Calculated properties

Compound	Symmetry	Theory	Result
Li5Nd4C	I4mm	r2SCAN+rVV10	volume 25.5 Å3/atom
KV2Se4	P-1	DFT-PBE	net magnetization 0.00 Bohr magnetons per atom
MnAl2Te4	I-42m	r2SCAN+rVV10	volume 31.2 Å3/atom
BaBe2V2O8	P-3	r2SCAN+rVV10	heat of formation -2.82 eV atom⁻¹
CuGeO3	Pnma	DFT (r2SCAN)	maximum magnetic moment on an individual atom 0.64 Bohr magnetons; μ_0M_s 0.00 T; lowest energy among non-FM spin configurations, referenced to FM -48.9 meV per magnetic atom
RbTlF2	Fd-3m	DFT (r2SCAN)	volume 21.9 Å3/atom
EuGaSnH	P3m1	DFT (r2SCAN)	calculated bandgap after full hydrogen extraction 0.00 eV
Li6BN3	R-3m	DFT (r2SCAN)	heat of formation -0.69 eV atom⁻¹
YbAu	Pnma	DFT (r2SCAN)	theoretical density 12.82 g/cm^3; formation energy ΔE_cp relative to the most competing phases -45 meV atom⁻¹; cohesive energy 3.67 eV atom⁻¹; DOS at E_F 0.79 per eV per atom
BaPbBr4	P321	hybrid DFT (HSE06)	calculated smallest direct gap 3.65 eV
GaTaF6	Fm-3m	r2SCAN0	calculated smallest direct gap 6.61 eV; theoretical density 3.24 g/cm^3; formation energy ΔE_cp relative to the most competing phases 48 meV atom⁻¹
As2Te9Cl4	C2	r2SCAN+D4	net magnetization 0.00 Bohr magnetons per atom
Zn(OH)2	Cm	hybrid DFT (HSE06)	calculated band-gap energy 4.63 eV
(H3O)Cl·H2O	Pm	optB86b-vdW	net magnetization 0.00 Bohr magnetons per atom
Sr2FeTiO6	C2/m	DFT (r2SCAN)	heat of formation -2.83 eV atom⁻¹
TlFeO2	R32	r2SCAN linear response, Monte Carlo	T_N (linear response) 958 K